Q: What does RPBE give for the (100) surface of tetragonal CdZn2S3 (space group I-4m2) (3.9 Å thick)?
A: The electron affinity is 3.24 eV.

Q: What does PBE+D3 give for the (11-20) surface of rhombohedral ordered Hg0.5Zn0.5Te (space group R3m) (8.9 Å thick)?
A: The electron affinity is 3.91 eV.

Q: What does PBE+D4 give for a sheet of Al3InGa2TeSe5 (remark: doubtful)?
A: The electron affinity is 3.76 eV.

Q: What does r2SCAN give for the (100) surface of orthorhombic LiC (space group Immm) (9.1 Å thick)?
A: The electron affinity is 2.52 eV.

Q: What does LDA give for the (001) surface of hydrophilite (CaCl2) (10.3 Å thick)?
A: The electron affinity is 2.15 eV.

Q: What does PBE+D3 give for an atomically thin sheet of AlBP2?
A: The electron affinity is 3.53 eV.

Task: estimate the vdW-DF result for the (11-20) surface of hexagonal ordered Na0.75Li0.25S (space group P-6m2) (4.3 Å thick).
Answer: electron affinity 1.94 eV

Q: What does TPSS give for the (110) surface of zinc-blende AlP (space group F-43m) (7.8 Å film)?
A: The electron affinity is 4.30 eV.

Task: estimate the PBEsol+D3(BJ) result for an atomically thin sheet of rhombohedral Zn2NCl (space group R3m) (layer number N = 1) (remark: doubtful).
Answer: electron affinity 3.67 eV

Task: estimate the PBE result for an atomically thin sheet of monoclinic BiSbSeTe2 (space group P21/m) (3-layer stack).
Answer: electron affinity 4.52 eV

Task: estimate the PBE result for the (100) surface of orthorhombic ordered Hf0.5Ti0.5O2 (space group Pmn21) (7.8 Å thick).
Answer: electron affinity 3.46 eV

Q: What does HSE06@PBE give for the (11-20) surface of rhombohedral ordered Mg0.5Zn0.5Te (space group R3m) (4.4 Å thick)?
A: The electron affinity is 2.76 eV.

Q: What does HSE06 give for neutral V_S (site 2 of 3) in a sheet of ZrSSe (supercell of 24 atoms) (remark: doubtful: the k-mesh, or the interpolation on it, may be too coarse)?
A: The electron affinity is 4.67 eV.

Task: estimate the PBE result for the (11-20) surface of trigonal Ga2NP (space group P3m1) (7.0 Å thick).
Answer: electron affinity 4.16 eV

Task: estimate the PBEsol result for the (11-20) surface of rhombohedral ordered MgS0.5Se0.5 (space group R-3m) (9.4 Å thick).
Answer: electron affinity 3.81 eV

Q: What does PBEsol give for the (010) surface of ZrTiO4 (space group P21/m) (7.2 Å film)?
A: The electron affinity is 3.83 eV.

Task: estimate the HSE06@PBE result for the (001) surface of monoclinic LiAgF4 (space group P21/c) (4.0 Å thick).
Answer: electron affinity 6.21 eV

Q: What does PBE give for the (001) surface of monoclinic LuNbO4 (space group P2/c) (5.2 Å thick)?
A: The electron affinity is 3.48 eV.

Q: What does LDA give for the (11-20) surface of trigonal CaAlAs (space group P3m1) (7.9 Å thick)?
A: The electron affinity is 2.92 eV.

Task: estimate the PBE0@PBE result for the (10-10) surface of wurtzite ZnTe (space group P63mc) (14.8 Å thick).
Answer: electron affinity 2.81 eV
Measurements on ZnTe (F-43m) find an electron affinity of 3.5 eV (approximate value).

Task: estimate the PBE+D3(BJ) result for an atomically thin sheet of monoclinic ordered Hf0.8Ti0.2S2 (space group C2/m) (2-layer stack).
Answer: electron affinity 5.58 eV

Task: estimate the PBE result for the (110) surface of Pb2SeS (space group P4/mmm) (6.1 Å film).
Answer: electron affinity 3.01 eV

Task: estimate the r2SCAN result for an atomically thin sheet of trigonal WSeTe (space group P-3m1) (3-layer stack) (remark: doubtful).
Answer: electron affinity 3.88 eV

Task: estimate the PBEsol result for the (001) surface of tetragonal NaLaO2 (space group I41/amd) (11.4 Å thick).
Answer: electron affinity 1.12 eV